Computed values

Compound  Space group  Theory  Enthalpy of mixing ΔH$_{mix}$ from the P-43m end members Cu$_3$TaS$_4$ and Cu$_3$TaSe$_4$ [meV/atom]
Cu3TaSe2S2  Cmm2  PBE  -3.059